When a nanosheet of 3R-MoSe<sub>2</sub> (2-layer) is calculated with PBE+D3(BJ), the theoretical smallest valence-to-conduction band gap at the same k-point is 1.469 eV. Experimentally, bulk MoSe2 (P63/mmc) has a smallest direct gap of 1.55 eV (single crystal, 300 K, A exciton transition energy, exciton binding not added, piezoreflectance).
When Al<sub>3</sub>As<sub>3</sub>GaIn<sub>2</sub>P<sub>3</sub> (Cm) is calculated with PBEsol, the E<sub>f</sub> is -0.4 eV/atom.
We ran PBE on the (11-20) face of ordered Cd<sub>0.5</sub>Zn<sub>0.5</sub>O (R3m) (6.9 Å thick layer) and found that its VBM depth below vacuum is 5.7 eV.
We ran HSE06@PBE on the (100) face of AgFSSr (P4/nmm) (8.1 Å thick layer) and found that its theoretical smallest valence-to-conduction band gap at the same k-point is 1.922 eV.
When antimony replacing bismuth in BiCu<sub>2</sub>Ga (P-6m2) (1 in every 8 substituted) is calculated with PBEsol, the a-axis length is 4.050 Å, the cell length c is 5.034 Å, the ⟨d⟩ from the doped site to its 6 NNs is 2.614 Å and the volumetric strain based on volume per atom is -0.761 %.
When a neutral lanthanum vacancy defect (site 4 of 6) in InLa<sub>6</sub>Mg (Cm) (relative to the pure elements, supercell of 24 atoms) is calculated with PBE, the defect formation energy is 1.6 eV.
When Cd<sub>2</sub>MgPr (Fm-3m) is calculated with PBEsol, the theoretical band gap E<sub>g</sub> is 0.0 eV.
When NbS<sub>2</sub>ScSe<sub>2</sub> (Pm) is calculated with rev-vdW-DF2, the N(E) within ~0.4 eV of E<sub>F</sub> is 0.222 states/eV per atom.
When a neutral aluminum-on-phosphorus antisite defect (next to 2 Al, 1 Ga and 1 In) in AlGaInP<sub>3</sub> (Cm) (relative to the pure elements, supercell of 36 atoms) is calculated with LDA (remark: doubtful: it includes the strain energy of another functional's geometry), the defect formation energy is 3.3 eV.
When the (010) face of ordered PbS<sub>0.6</sub>Se<sub>0.4</sub> (Immm) (6.1 Å thick layer) is calculated with r2SCAN, the specific surface energy is 0.1 J/m^2.
When a neutral nitrogen vacancy defect (site 1 of 8) in ordered Ga<sub>0.125</sub>Al<sub>0.875</sub>N (Pm) (relative to the pure elements, supercell of 32 atoms) is calculated with PBE (remark: doubtful: it includes the strain energy of another functional's geometry), the defect formation energy is 5.7 eV.
We ran MACE-MPA-0 (machine-learned potential) on GaH<sub>2</sub>O<sub>4</sub>Y (Pm) and found that its E<sub>f</sub> is -2.2 eV/atom.
When MgCuO2 (Pmn21) is calculated with SevenNet-0 (machine-learned potential), the mean atomic volume is 12 Å³/atom.
We ran PET-OMAD-S (machine-learned potential) on Hg2AsI (R3m) and found that its c<sub>44</sub> is 1.99 GPa.
When the (100) face of γ-NOTa (12.4 Å thick layer) is calculated with HSE06@PBE, the E<sub>vac</sub> − E<sub>CBM</sub> is 4.0 eV.
We ran PBEsol on molybdenum replacing tantalum in Li<sub>2</sub>NbO<sub>6</sub>Ta (R3) (1 in every 4 substituted) and found that its total magnetization of the cell is 1 μ_B.